Calculated properties

Formula & Space group & Case & Method & Remark & Result \\
\hline
IrCo$_{2}$Ni$_{3}$Si$_{6}$ & Pmm2, #25 & neutral v$_{Ni}$ center (site 1 of 3), supercell of 48 atoms & r²SCAN & - & electronic DOS in a window of about ±0.4 eV centered on the Fermi energy 0.257 states/eV per atom; DOS spin polarization near E$_{F}$ -20.90 %; total magnetic moment per cell 4.534 Bohr magnetons; maximum atom-resolved spin moment 0.737 Bohr magnetons \\
Ca$_{2}$TaPt$_{3}$Ge$_{4}$ & P$\bar{4}$m2, #115 & neutral v$_{Pt}$ center (5-fold site), supercell of 30 atoms & HSE & - & electronic DOS in a window of about ±0.4 eV centered on the Fermi energy 0.319 states/eV per atom \\
HfZrO4 & I41md & neutral O vacancy (site 1 of 5), 24-atom cell & HSE & - & largest host-atom relaxation distance 0.083 Å \\
(100)-oriented Ge$_{2}$STe surface & P2$_{1}$/m, #11 & 11.5 Å thick film & HSEsol+SOC & doubtful: the cells may differ in a second way, such as a distortion that only some of them made, so their differences needn't come from the stated change & computed minimum direct band gap 1.365 eV \\